Calculated properties

- O_i near the Al₂O₃/Al₀.₂₅Ga₀.₇₅N(0001) interface, 5.4 Å into the Al0.25Ga0.75N from interface 2, the N face, (000-1), of Al0.25Ga0.75N against Al2O3, bonded to 2 Al + 2 Ga at charge +2, bonded to 2 Al + 1 N at charge 0: DFT-r2SCAN (remark: one site in one model; a metastable level in HSE06; includes a wider rearrangement of the stack; the defect moves or rebonds away from this site; the same calculation in HSE06 missed its lab check) Fermi level position above the Al₀.₂₅Ga₀.₇₅N VBM where the stable charge state changes between +2 and +1 0.97 eV, Fermi level position above the Al₀.₂₅Ga₀.₇₅N VBM where the stable charge state changes between +1 and 0 0.76 eV